We ran DFT-PBE on a two-dimensional crystal of Te2 W1 and found that its calculated lowest direct bandgap is 1.077 eV. We ran HSE06@PBE on Na1 P1 Se2 (C2/m) and found that its calculated lowest direct bandgap is 1.359 eV.